DFT results

| compound | space group | system | method | remark | result |
|---|---|---|---|---|---|
| Zn₂PtO₄ | Cmmm | - | DFT-HSE06 | - | computed VBM–CBM gap 3.10 eV |
| HfTi₂Cr₂N₅ | R3m | - | r2SCAN+rVV10 | - | net spin moment 0.52 μB/atom |
| Rh₄Ir₂In₂BC | I4/mmm | at the lattice parameters of Rh₄Ni₂In₂BC | vdW-DF-C09 | - | density of electronic states g(E) within roughly 0.2 eV on either side of the Fermi level 0.477 states/eV per atom |
| Ba₂CaAs₂ | Ibam | - | DFT-r2SCAN | - | mh* (harmonic average over directions) 0.386 m0 |
| Co₂Ga₂S₅ | P6₃/mmc | at the lattice parameters of Fe₂Ga₂S₅ | DFT-HSE06 | - | max. atomic spin moment ms 1.228 μB |
| Mn4SnSb3 | P-6m2 | spins up-up-down | DFT (LDA) | - | net spin moment 0.43 μB/atom |
| ZnInPS | R3m | - | N12 | - | computed VBM–CBM gap 1.14 eV |
| C6H6N2OS2 | P21 | at 2 GPa | r2SCAN+D3(BJ) | - | lowest optical phonon frequency at Γ (imaginary shown as negative) 64.14 1/cm |
| La₃Si₂ | P4/mbm | - | PET-OMat-S (machine-learned potential) | - | formation energy per atom -0.63 eV/atom |
| GdPd₂Al₃ | P6/mmm | - | SevenNet-l3i5 (machine-learned potential) | - | formation energy per atom -0.87 eV/atom |
| C6H2I4 | P21/c | - | MS-B86bl | doubtful | mh* (harmonic average over directions) 1.425 m0 |
| Sc₅PtAg₄ | P4/mmm | - | optB86b-vdW | doubtful | density of electronic states g(E) within roughly 0.2 eV on either side of the Fermi level 0.867 states/eV per atom |
| C₁₈H₁₀Br₂N₂ | P2₁/c | - | rVV10 | - | lowest optical phonon frequency at Γ (imaginary shown as negative) 31.84 1/cm |
| Fe₆BN₂ | P-31m | at 15 GPa | vdW-DF-cx | - | density of electronic states g(E) within roughly 0.2 eV on either side of the Fermi level 1.110 states/eV per atom; DOS spin polarization near EF -45.86 %; max. atomic spin moment ms 1.398 μB |
| Fr₂PtF₅ | P4/mmm | - | r2SCAN+rVV10 | - | density of electronic states g(E) within roughly 0.2 eV on either side of the Fermi level 0.062 states/eV per atom |
| nickel oxide | R-3m | -0.75% [1-100] uniaxial strain | PET-OMat-S (machine-learned potential) | - | ΔE vs. the undeformed cell 0.398 meV/atom; tension-positive uniaxial stress -1.730 GPa |